{"compound": "ZnInAsSe", "space_group": "R3m", "system": "interstitial Cl", "method": "the study of a defect in DD-RSH-CAM (with r²SCAN+rVV10's lattice and size correction)", "depth of the defect donor level below the conduction band edge (DD-RSH-CAM functional) [eV]": 0.75, "defect acceptor level above the VBM (DD-RSH-CAM) [eV]": 0.54, "depth of the deepest CTL from the closest band edge (DD-RSH-CAM functional) [eV]": 0.54}
{"compound": "wurtzite indium monoarsenide", "space_group": "P6_3mc", "system": "H interstitial (H_i)", "method": "a hydrogen-like model (on r²SCAN+rVV10's band mass)", "remark": "a hydrogen-like estimate", "depth of the defect donor level below the conduction band edge (DD-RSH-CAM functional) [eV]": 0.00, "depth of the deepest CTL from the closest band edge (DD-RSH-CAM functional) [eV]": 0.00}
{"compound": "Ag3PSe4", "space_group": "Pmn21", "system": "interstitial H", "method": "the study of a defect in DD-RSH-CAM (with r²SCAN's lattice and size correction)", "depth of the defect donor level below the conduction band edge (DD-RSH-CAM functional) [eV]": 0.83, "defect acceptor level above the VBM (DD-RSH-CAM) [eV]": 1.12, "depth of the deepest CTL from the closest band edge (DD-RSH-CAM functional) [eV]": 0.83, "DD-RSH-CAM formation energy of H_i⁺ at the VBM referenced to H2 gas [eV]": 0.55}
{"compound": "forsterite (dimagnesium silicate)", "space_group": "Pnma", "system": "substitutional Al impurity at the Si site (Al_Si)", "method": "the study of a defect in DD-RSH-CAM (with r²SCAN's lattice and size correction)", "depth of the defect donor level below the conduction band edge (DD-RSH-CAM functional) [eV]": 7.54, "defect acceptor level above the VBM (DD-RSH-CAM) [eV]": 3.09, "depth of the deepest CTL from the closest band edge (DD-RSH-CAM functional) [eV]": 3.09}